Simulation summary

Task: estimate the r2SCAN meta-GGA result for the (100) facet of LaRuGe<sub>3</sub> (lanthanum ruthenium germanide) [I4mm] (6.6 Å thick film).
Answer: surface energy γ 1.17 J/m²

Q: What does DFT (PBEsol) give for the (010) surface of Ag2GeTe3 [Cmc21] (7.6 Å film)?
A: The surface energy γ is 0.18 J/m².

Q: What does r2SCAN+SOC give for the (10-10) facet of Hf<sub>3</sub>C<sub>2</sub>N [P-3m1] (11.2 Å thick film) (remark: doubtful: it includes the strain energy of another functional's geometry)?
A: The surface energy γ is 4.08 J/m².

Q: What does mBEEF give for the (10-11) facet of Y<sub>2</sub>Pd<sub>6</sub>B (yttrium palladium boride) [R-3m] (9.7 Å thick film) (remark: doubtful: it includes the strain energy of another functional's geometry)?
A: The surface energy γ is 1.13 J/m².

Task: estimate the r2SCAN meta-GGA result for the (001) surface of Sr2SiF8 [C2/m] (13.1 Å film).
Answer: surface energy γ 0.60 J/m²

Q: What does r2SCAN meta-GGA give for the (10-10) facet of columbium [P6<sub>3</sub>/mmc] (4.7 Å thick film)?
A: The surface energy γ is 2.20 J/m².
In experiments on Nb (Im-3m), the mean surface energy is 2.1 J/m² (high temperature, printed temperature unit doubtful).

Task: estimate the DFT (PBEsol) result for the (110) facet of CuGaGe (copper gallium germanide) [F-43m] (6.1 Å thick film).
Answer: surface energy γ 0.97 J/m²

Q: What does HSE06 hybrid DFT give for the (110) facet of Ti<sub>4</sub>CrN<sub>5</sub> (titanium chromium nitride) [I4/mmm] (8.4 Å thick film) (remark: not the ground state; doubtful: it includes the strain energy of another functional's geometry)?
A: The surface energy γ is 1.24 J/m².